DFT results

a 6-atom Bi cluster on W(110), with half a layer of O in threefold hollows (2×1), lowest heaped or upright form by r²SCAN+rVV10 -> min. d(Bi–Bi), intracluster 3.01 Å, d_min(W_surf) 2.80 Å, qB(cluster) 0.47 e, net Hirshfeld spin moment of the cluster 0.0 μ_B, cluster–support adhesion energy, E_adh (gas-phase cluster fixed in the adsorbed geometry as reference, positive for binding) 9.49 eV